Calculated properties

formula; space group; system; theory; mean outward shift of the defect site's first shell of neighbours [Å]; largest shift of a host atom [Å]
MoRe3S4Te4; R3m; neutral sulfur vacancy (next to 3 Re), 24-atom cell; PBEsol; -0.029; 0.041
PdPtGe; P1; neutral platinum-on-palladium antisite (site 1 of 3), 27-atom cell; r2SCAN; -0.014; 0.103
CdZn3S4; P-43m; neutral zinc-on-cadmium antisite, 32-atom cell; PBE; -0.154; 0.154
Cu3Ga; P63/mmc; neutral gallium vacancy, 24-atom cell; PBE; -0.031; 0.056
Ge5C; P3m1; neutral carbon vacancy, 24-atom cell; r2SCAN; -0.207; 1.245
In3Al3PAs5; Pmm2; neutral arsenic vacancy (site 3 of 5), 24-atom cell; PBE; -0.186; 0.807
tetragonal NiZn; -; neutral zinc vacancy, 32-atom cell; PBEsol; -0.039; 0.057
lead metagermanate; R3c; neutral germanium-on-lead antisite, 30-atom cell; PBE; -0.019; 0.210
In2GaAlO6; R3; neutral indium vacancy (site 2 of 2), 40-atom cell; PBEsol; 0.151; 0.409
SnSi3; P-4m2; neutral Sn vacancy, 32-atom cell; PBE; -0.412; 0.635
Ge2Si; C2/m; neutral Si vacancy (next to 2 Ge and 2 Si), 36-atom cell; PBEsol; -0.529; 1.979
CdMnS2; R3m; neutral cadmium vacancy, 28-atom cell; PBEsol; -0.115; 0.197